{"compound": "monoclinic TaSnPtS6", "space_group": "Cm", "system": "2D sheet, 2L", "method": "r2SCAN+rVV10", "cleavage energy [J/m2]": 0.3}
{"compound": "In3Se4", "space_group": "R-3m", "system": "sheet, 2 layers", "method": "rVV10", "remark": "doubtful", "cleavage energy [J/m2]": 0.4}
{"compound": "ZrSeTe", "space_group": "Cm", "system": "sheet, 2 layers", "method": "r2SCAN+D3(BJ)", "cleavage energy [J/m2]": 0.4}
{"compound": "orthorhombic CdSn2S3", "space_group": "Imm2", "system": "2D sheet, 2L", "method": "r2SCAN+rVV10", "cleavage energy [J/m2]": 0.4}
{"compound": "trigonal P", "space_group": "P-3m1", "system": "2D sheet, 2L", "method": "rev-vdW-DF2", "cleavage energy [J/m2]": 0.3}
{"compound": "CdI2-type VBr2", "space_group": "P-3m1", "system": "sheet, 2 layers", "method": "rVV10", "remark": "not the ground state", "cleavage energy [J/m2]": 0.3}
{"compound": "orthorhombic VOF2", "space_group": "Imm2", "system": "2D sheet, 3L", "method": "r2SCAN+D3(BJ)", "cleavage energy [J/m2]": 0.3}
{"compound": "monoclinic MgAu2F8", "space_group": "C2/m", "system": "2D sheet, 1-layer-thick film", "method": "PET-MAD-S 1.6+D3(BJ) (machine-learned potential)", "cleavage energy [J/m2]": 0.4}
{"compound": "monoclinic AsP", "space_group": "P2_1/m", "system": "2D sheet, 3L", "method": "r2SCAN+D3(BJ)", "cleavage energy [J/m2]": 0.3}
{"compound": "Te2As2Se", "space_group": "R-3m", "system": "sheet, 2 layers", "method": "rVV10", "cleavage energy [J/m2]": 0.5}
{"compound": "orthorhombic Sc2O2ClBr", "space_group": "Pmm2", "system": "2D sheet, 3L", "method": "HSE06+D3", "cleavage energy [J/m2]": 0.2}
{"compound": "monoclinic Ge3As2P", "space_group": "C2/m", "system": "2D sheet, 1-layer-thick film", "method": "rVV10", "cleavage energy [J/m2]": 0.4}
{"compound": "rhombohedral AlCl3", "space_group": "R-3", "system": "2D sheet, 3L", "method": "rVV10", "cleavage energy [J/m2]": 0.3}
{"compound": "monoclinic WMo3Se4Te4", "space_group": "Cm", "system": "2D sheet, 3L", "method": "r2SCAN+D3(BJ)-ATM", "cleavage energy [J/m2]": 0.4}
{"compound": "monoclinic PtSSe", "space_group": "C2/m", "system": "2D sheet, 4L", "method": "HSE06+D3", "remark": "doubtful: the k-mesh, or the interpolation on it, may be too coarse", "cleavage energy [J/m2]": 0.4}
{"compound": "monoclinic FeCoTe4", "space_group": "P2/m", "system": "2D sheet, 2L", "method": "r2SCAN+rVV10", "cleavage energy [J/m2]": 0.5}